DFT-r2SCAN predicts that TaNb5Ir2 (P-4m2) has a mean interband ε2 from 800 to 2500 nm of 59.
DFT-r2SCAN gives Pd7Y3P4 (C2/m, No. 12) a mean interband ε2 from 800 to 2500 nm of 26.
DFT-r2SCAN gives SnPd2Se3 (P-3m1, No. 164) a mean interband ε2 from 800 to 2500 nm of 29.
DFT-r2SCAN predicts that InAg6Sr12 (Im-3, No. 204) has a mean interband ε2 from 800 to 2500 nm of 35.
DFT-r2SCAN predicts that FeNb4P (P4/mcc, No. 124) has a mean interband ε2 from 800 to 2500 nm of 51.
DFT-r2SCAN gives CuPd3La2P4 (P-4m2, No. 115) a mean interband ε2 from 800 to 2500 nm of 30.
DFT-r2SCAN predicts that LaYRh2In4 (Amm2) has a mean interband ε2 from 800 to 2500 nm of 31.
DFT-r2SCAN predicts that ZnIrTa (Cmcm, No. 63) has a mean interband ε2 from 800 to 2500 nm of 23.
DFT-r2SCAN predicts that AgHf6As2 (P-62m, No. 189) has a mean interband ε2 from 800 to 2500 nm of 25.
r2SCAN+rVV10 gives NbTiTe4 (P2/m, No. 10) a mean interband ε2 from 800 to 2500 nm of 17.
DFT-r2SCAN predicts that AlPd5Mg2 (Pbam, No. 55) has a mean interband ε2 from 800 to 2500 nm of 39.
DFT-r2SCAN predicts that Ba2Au15Sn2 (R-3m) has a mean interband ε2 from 800 to 2500 nm of 45.
DFT-r2SCAN predicts that RuZrSi (Pnma, No. 62) has a mean interband ε2 from 800 to 2500 nm of 30.
DFT-r2SCAN predicts that ZnMgSi (Pnma, No. 62) has a mean interband ε2 from 800 to 2500 nm of 9.1.
DFT-r2SCAN gives Y2PtAgAl4 (Amm2) a mean interband ε2 from 800 to 2500 nm of 26.
DFT-r2SCAN gives TaAl3 (I4/mmm) a mean interband ε2 from 800 to 2500 nm of 36.